Compound & Space group & System & Functional & Remark & Base-10 logarithm of the solid solubility of sulfur at 100 °C in atoms per matrix atom & Base-10 logarithm of the solid solubility of sulfur at 400 °C in atoms per matrix atom & Base-10 logarithm of the solid solubility of sulfur at 800 °C in atoms per matrix atom \\
\hline
cubic CTa & Fm-3m & S in an interstitial position, kick-out configuration with S on the C site, in equilibrium with 1 bar S2, provided no compound precipitates & r²SCAN+rVV10 on rescaled r²SCAN geometries & not checked against measurements; the small cell strains the interstitial, raising its energy & -89.3 & -51.4 & -33.8 \\
Ta & Im-3m & interstitial S, under 1 bar of S2, if no compound forms & r²SCAN & not checked against measurements; beyond the dilute limit, so only a formal value & 8.7 & 2.7 & -0.1 \\
AuAl2 & Fm-3m & interstitial S, S takes a site of Au and pushes that atom out, under 1 bar each of H2S and H2, if no compound forms & PBEsol on rescaled r²SCAN geometries & not checked against measurements; the lowest interstitial has a host atom off its site, which may take a high barrier to reach; in the undisturbed crystal it would dissolve less, bind to vacancies more strongly and perhaps move faster & -26.1 & -15.3 & -10.1 \\
orthorhombic CMo2 & Pbcn & S in an interstitial position, kick-out configuration with S on the C site, in equilibrium with 1 bar S2, provided no compound precipitates & PBEsol on rescaled r²SCAN geometries & not checked against measurements; the lowest interstitial has a host atom off its site, which may take a high barrier to reach; in the undisturbed crystal it would dissolve less, bind to vacancies more strongly and perhaps move faster & -32.7 & -20.3 & -14.6 \\